crystal, case, theory, remark, ΔG at 25 °C from the lower to the upper of the two points defining the ωB97M-V barrier [kJ mol⁻¹]
OH⁻-mediated Si–Ge bond scission in the SiGe model cluster SiH3-GeH3 in water, "associative attack at 1 molar etchant, with 3 more water molecules included explicitly", B3LYP-D4/C-PCM, this method missed its lab check; ωB97M-V's barriers for Ge and SiGe are far above those from measured etch rates, 62.4
"reaction in which HCl cleaves the Hf–N bond of Hf(OH)3-NHHf(OH)3, a model fragment of an oxidised hafnium nitride surface, in an aqueous medium", "extra explicit H2O: 3, etchant: 1 mol/L, preassociated, pathway: metal binds incoming ligand first", B3LYP-D4/C-PCM, "this method missed its lab check; the metal has fewer neighbors than in many solids, so may react far more easily than its film; the metal may hold too few waters; ωB97M-V's barriers on metals are below measured ones; forms with a further bridge, which can be much lower, were left out", 53.8